First-principles data

r2SCAN on HSE06 geometries run on wurtzite GaN [P63mc], Re on Ga's site, charge +3, spin 1/2, about Cs symmetry, nucleus: Ga with 4 N at 1.91 to 2.08 Å, 3.25 Å from the atom with the most spin, mean of 2 alike finished: quadrupole coupling eQVzz/h of ⁶⁹Ga = 41.9 MHz, net spin on the atom (in its Voronoi cell) = 0.013 electrons